## Cu2InAlSe3S in P1
PET-MAD-S 1.6 (machine-learned potential) results
E$_{f}$: -0.69 eV/atom

## C1 Ge1 Si2 in Fmm2, [001] axis strained uniaxially by -0.8%
r2SCAN meta-GGA results
maximum first-shell Si–neighbour separation r$_{max}$: 1.923 Å
average lateral strain: 0.187 %

## Be1 S1 in P4$_{2}$/mnm
RPA@r2SCAN results
E$_{f}$: -1.33 eV/atom
measured: Be1 S1 (sphalerite, F-43m): formation enthalpy = -56.1 kcal/mol (powder)

## In1 Na1 Se2 in P$\bar{6}$m2
HSE06 hybrid DFT results
remark: doubtful: it includes the strain energy of another functional's geometry
E$_{f}$: -0.54 eV/atom

## Al1 La1 Se2 in P2$_{1}$/m
DFT-LDA results
calculated lowest direct band-gap energy E$_{dir}$: 1.124 eV

## HfS in P63/mmc
HSEsol results
near-Fermi-level density of states (DOS, window half-width ≈ 0.2 eV): 0.270 states/eV per atom
mean Fermi velocity ⟨v$_{F}$⟩: 5.109 10⁵ m/s

## As2 Lu1 P1 in Pm
r2SCAN meta-GGA results
density ρ: 7.289 g cm⁻³
mean nearest-neighbour distance: 2.485 Å
unit-cell parameter a: 3.925 Å
b-axis length: 3.875 Å
length of lattice vector c: 5.635 Å
lattice parameter β (conventional cell): 109.0 deg

## Br1 Hg1 Li1 S1 in P3m1
DFT (PBEsol) results
remark: doubtful: two programs disagree under PBEsol
volume per atom: 25.4 Å^3/atom

## In1 S2 Sc1 in R$\bar{3}$m, (0001) plane strained biaxially by -1%
MACE-MPA-0+D3(BJ) (machine-learned potential) results
energy difference ΔE with respect to the unstrained lattice: 1.505 meV per atom
average in-plane stress (tensile positive): -1.152 GPa

## Hf1 La2 O6 Sr1 in R$\bar{3}$
r2SCAN+rVV10 results
E$_{f}$: -3.63 eV/atom

## C2 Cl1 N1 O1 in P$\bar{1}$, at 3 GPa
rVV10 results
lowest zone-center optical phonon frequency (negative if imaginary): 89.56 cm-1

## Al2 In1 Te3 in C2/m
rVV10 results
conduction-band effective mass: 0.19 m_0

## Li3 S1 Se3 Ta1 in R3m
r2SCAN meta-GGA results
lowest zone-center optical phonon frequency (negative if imaginary): 56.25 cm-1
mean high-frequency relative permittivity: 3.148
n$_{avg}$ (long-wavelength limit, mean over directions): 1.774
refractive index difference n$_{e}$ − n$_{o}$: -0.029

## Al2 As1 In1 Sb2 in P3m1
RPA@r2SCAN results
E$_{f}$: -0.31 eV/atom

## Mo1 Pt2 in I4/mmm, at the lattice parameters of TaPt$_{2}$
r2SCAN meta-GGA results
mean nearest-neighbour distance: 2.774 Å
average of the 10 shortest interatomic distances from the Mo site: 2.785 Å

## Rb3K3TeS2Se3 in R3, +1.5% uniaxial strain along [1-100]
HSE06 hybrid DFT results
remark: without LO-TO splitting
highest optical phonon frequency at Γ: 373 cm-1

## Ag1 Sc1 Sn1 in P6$_{3}$mc
BLYP results
remark: doubtful: it includes the strain energy of another functional's geometry
E$_{f}$: -0.34 eV/atom

## CaCr2As2 in P-3m1
r2SCAN meta-GGA results
remark: not the ground state
volume per atom: 21.6 Å^3/atom

## Zr4CO3 in Pm-3m
MACE-MPA-0 (machine-learned potential) results
E$_{f}$: -2.10 eV/atom

## Ag1 Se2 Tl1 in R$\bar{3}$m, (11$\bar{2}$0) plane strained biaxially by +2.4%
WC results
remark: doubtful
energy difference ΔE with respect to the unstrained lattice: 6.789 meV per atom

## Au2 Cu1 Ta1 in P4/mmm
HSE06 hybrid DFT results
calculated E$_{gap}$: 0.00 eV

## Al1 Au1 Hf1 in P6$_{3}$/mmc
DFT-LDA results
remark: doubtful: it includes the strain energy of another functional's geometry
energy relative to the F$\bar{4}$3m phase: -18.52 meV per atom

## Ge4 Si2 Ti3 in C222
DFT (PBEsol) results
E$_{f}$: -0.55 eV/atom

## As1 O8 V1 Y2 in I$\bar{4}$m2
GLLB-SC results
conduction-band effective mass: 2.94 m_0